{"compound": "tetragonal TiH2 (101)/orthorhombic AlGaN2 (100) [wurtzite (11-20)] interface, fit 4", "method": "r2SCAN+rVV10", "remark": "this method failed a lab check: work of separation", "work of separation [J m-2]": 1.62}
{"compound": "face-centered cubic Pt (111)/rhombohedral KPrTe2 (10-14) interface", "method": "r2SCAN+rVV10", "remark": "this method failed a lab check: work of separation", "work of separation [J m-2]": 1.70}